First-principles data

PBE predicts that ordered TiSi0.875Ge0.125 (space group P2/m) (uniaxial [100] strain of +2.4%) has a maximum first-shell Si–neighbour separation r_max of 3.021 Å and a strain averaged over the two transverse directions of -0.648 %. PBE predicts that CoNiGeSi (space group Pmc2_1) (-0.75% biaxial strain parallel to (100)) has a maximum first-shell Si–neighbour separation r_max of 2.745 Å and an ε_⊥ (normal to the (100) plane) of 1.328 %. PBE predicts that FeB-type titanium monosilicide (space group Pnma) (under 10 GPa pressure) has a maximum first-shell Si–neighbour separation r_max of 2.711 Å and a volume change of -5.909 %. r2SCAN gives Sn2Si3 (space group Cm) (-1% biaxial strain in the (001) plane) a maximum first-shell Si–neighbour separation r_max of 2.619 Å and an ε_⊥ (normal to the (001) plane) of 0.646 %. PBEsol gives Ti3NiSi4 (space group Pm) (-1.5% biaxial strain parallel to (100)) a maximum first-shell Si–neighbour separation r_max of 2.882 Å and an ε_⊥ (normal to the (100) plane) of 0.970 %. PBEsol gives Pd2GeSi (space group Pmc21) (+1.5% biaxial strain in the (001) plane) a maximum first-shell Si–neighbour separation r_max of 2.863 Å and an ε_⊥ (normal to the (001) plane) of -1.298 %. PBEsol predicts that C49 zirconium disilicide (-0.5% biaxial strain parallel to (001)) has a maximum first-shell Si–neighbour separation r_max of 2.937 Å and an ε_⊥ (normal to the (001) plane) of 0.288 %. PBE predicts that SiO2 (space group C2) (+0.75% biaxial strain in the (001) plane) has a maximum first-shell Si–neighbour separation r_max of 1.654 Å and an ε_⊥ (normal to the (001) plane) of -0.587 %. PBEsol predicts that ordered Ge0.5Si2.5N4 (space group Pm) (+1% biaxial strain parallel to (010)) has a maximum first-shell Si–neighbour separation r_max of 1.770 Å and an ε_⊥ (normal to the (010) plane) of -0.407 %. PBE gives Pt7NiGeSi7 (space group Pm) (uniaxial [010] strain of -2.4%) a maximum first-shell Si–neighbour separation r_max of 2.917 Å and a strain averaged over the two transverse directions of 0.886 %. PBEsol gives TiGeSi (space group F222) (-0.5% biaxial strain parallel to (001)) a maximum first-shell Si–neighbour separation r_max of 2.798 Å and an ε_⊥ (normal to the (001) plane) of 0.199 %. PBE predicts that ScVSi2 (space group Pmn2_1) (-2% biaxial strain parallel to (001)) has a maximum first-shell Si–neighbour separation r_max of 2.956 Å and an ε_⊥ (normal to the (001) plane) of 1.258 %.